We ran DFT-r2SCAN on IrSi in No. 62 (MnP-type, b < a < c, uniaxial tension along [001], all other stress components relaxed) and found that its shortest interatomic distance d(Ir–Si) at the highest stress for pairs that were neighbours before straining is 2.45 Å, its maximum Ir–Si bond length at peak stress (bonds as defined in the unstrained crystal) is 2.79 Å, its shortest Si–Si bond length at peak stress among bonds present in the unstrained crystal is 2.81 Å, its d_max(Si–Si) at peak stress over the neighbour pairs of the undeformed lattice is 2.81 Å, its shortest Ir–Ir bond length at peak stress among bonds present in the unstrained crystal is 2.76 Å and its d_max(Ir–Ir) at peak stress over the neighbour pairs of the undeformed lattice is 2.76 Å.